Compound, Space group, Theory, Remark, Average distance between Cl and its 2 nearest neighbours [Å], Average distance between Br and its 2 nearest neighbours [Å]
VH4O2BrCl, "Cm, #8", DFT (PBEsol), not the ground state, 2.259, 2.237
K3Br2ClF6, "C2/m, #12", DFT (PBEsol), -, 1.872, 1.975